Computed values

Q: What does r²SCAN shifted to the HSE06 gap give for Ce₂O₂Se₂V in C2/m?
A: The computed absorption onset relative to the band gap is 0.16 eV, the direct-transition absorption onset at α = 10 × 10⁴ cm⁻¹ is 2.29 eV, the α_dir(589 nm) is 0.00 per μm and the ideal solar cell efficiency for a 0.5 μm thick absorber with direct absorption only is 18.0 %.

Task: estimate the r2SCAN result for AlIr₅Sc₂Si₂ in P4/mbm.
Answer: number of 3p electrons per silicon atom in filled states 2.8 and mean energy of the filled silicon 3p states measured from the Fermi level -5.40 eV

Q: What does HSE06 give for PtS₄Sc₆ in Cmcm?
A: The computed fundamental gap including spin–orbit effects is 0.00 eV.

Task: estimate the r2SCAN result for pyrargyrite Ag₃S₃Sb.
Answer: hole eff. mass (ab plane) 0.44 m₀ and hole eff. mass (c direction) 0.94 m₀